SiGe<sub>5</sub>P<sub>8</sub> (No. 9) | PET-MAD-S 1.6 (machine-learned potential) | ΔH<sub>f</sub> 0.13 eV per atom
In<sub>2</sub>MgPd<sub>3</sub> (No. 164) | hybrid DFT (HSE06) | ΔH<sub>f</sub> -0.82 eV per atom
LaHgHfAs3 (P21/m) | r2SCAN-L (remark: doubtful: it includes the strain energy of another functional's geometry) | ΔH<sub>f</sub> -0.86 eV per atom
Y3Sb2Te (P-3m1) | hybrid DFT (HSE06) | ΔH<sub>f</sub> -1.50 eV per atom
SbGa<sub>3</sub>N<sub>2</sub>As<sub>2</sub> (No. 156) | MS-PBEl | ΔH<sub>f</sub> 0.03 eV per atom
Ir<sub>6</sub>RuZr (No. 123) | SCAN | ΔH<sub>f</sub> -0.40 eV per atom
Li<sub>5</sub>KF<sub>6</sub> (No. 12) | PET-MAD-S 1.6 (machine-learned potential) | ΔH<sub>f</sub> -3.04 eV per atom
SnMgBa (No. 129) | optB88-vdW (remark: doubtful: it includes the strain energy of another functional's geometry) | ΔH<sub>f</sub> -0.65 eV per atom
Li<sub>2</sub>CsSb (No. 38) | SevenNet-0 (machine-learned potential) | ΔH<sub>f</sub> -0.52 eV per atom
CuPtLa<sub>2</sub>Ge<sub>2</sub> (No. 187) | PET-OMat-S (machine-learned potential) | ΔH<sub>f</sub> -0.87 eV per atom
ZrHf<sub>2</sub>S<sub>2</sub>Te<sub>4</sub> (No. 12) | r2SCAN+D3(BJ) | ΔH<sub>f</sub> -1.30 eV per atom
Rb3ClBr2 (P-3m1) | PBEsol+SOC | ΔH<sub>f</sub> -1.90 eV per atom
ScCu5 (F-43m) | r2SCAN+SOC (remark: doubtful: it includes the strain energy of another functional's geometry) | ΔH<sub>f</sub> -0.16 eV per atom
Rh<sub>2</sub>Zr (No. 194) | DFT (PBEsol) | ΔH<sub>f</sub> -0.72 eV per atom
NiNb<sub>5</sub> (No. 65) | MACE-MPA-0 (machine-learned potential) | ΔH<sub>f</sub> -0.03 eV per atom
Ga<sub>2</sub>Mg<sub>2</sub>Ca (No. 139) | PET-OMat-S (machine-learned potential) | ΔH<sub>f</sub> -0.31 eV per atom